Computed values

KNb12C6O6 (P-31m) by r²SCAN => density 6.14 g/cm³, energy above competing phases 33 meV/atom, cohesive energy 7.07 eV/atom, states at Fermi level 0.23 per eV per atom
TiBe2C2 (Pnnm) by r²SCAN => density 3.27 g/cm³, energy above competing phases 394 meV/atom, cohesive energy 5.67 eV/atom, states at Fermi level 0.13 per eV per atom
Ga2 S3 (P3̄m1), NSP calculation by r2SCAN+rVV10 => density 3.86 g/cm³, cohesive energy 3.81 eV/atom [measured: Ga2 S3 (Cc): cohesive energy 3.92 eV per atom (heats of formation); Ga2 S3 (α): density 3.65 g/cm³]
Cu9 Ga2 Ir1 Pt4 (Cmmm) by r2SCAN+rVV10 => density 13.58 g/cm³, energy above competing phases 74 meV/atom, cohesive energy 4.92 eV/atom, states at Fermi level 0.33 per eV per atom
Mo26 Sb1 (Im3̄m) by r²SCAN => density 10.19 g/cm³
Bi1 Li2 O6 Ta1 (P2/c) by r2SCAN+rVV10 => density 7.24 g/cm³, energy above competing phases 45 meV/atom, cohesive energy 5.25 eV/atom
NaAgAl2O4 (Pc) by r²SCAN => density 4.13 g/cm³, energy above competing phases 44 meV/atom, cohesive energy 5.27 eV/atom
As1 Lu1 Ni1 (F4̄3m) by r²SCAN => density 9.65 g/cm³, energy above competing phases 123 meV/atom, cohesive energy 4.94 eV/atom